DFT results

Within DFT (r2SCAN), a substitutional manganese impurity at the cobalt site (MnCo) (site 1 of 2) in FeCo₃Ni₁₂ (P4/mmm) (16.7% Mn-doped) is found to have an electronic DOS in a window of about ±0.4 eV centered on the Fermi energy of 0.866 states/eV per atom, a spin polarization near the Fermi level of -69.12 %, a total spin magnetic moment of the cell of 36.99 Bohr magnetons and a maximum site-projected spin moment of 3.626 Bohr magnetons.

A substitutional silicon impurity at the bismuth site (SiBi) in Sc₆MnBi₂ (P-62m) (16.7% Si-doped) was studied in BLYP, where its electronic DOS in a window of about ±0.4 eV centered on the Fermi energy equals 0.864 states/eV per atom.

Within DFT-PBEsol, a substitutional zinc impurity at the platinum site (ZnPt) (site 3 of 5) in Mg₃Pt₁₂Bi (P4/mmm) (substitution level 1/24) is found to have an electronic DOS in a window of about ±0.4 eV centered on the Fermi energy of 0.586 states/eV per atom.

Within DFT-PBEsol, a substitutional tin impurity at the antimony site (SnSb) in CaCuSb (P6₃/mmc) (substitution level 1/8) is found to have an electronic DOS in a window of about ±0.4 eV centered on the Fermi energy of 0.175 states/eV per atom.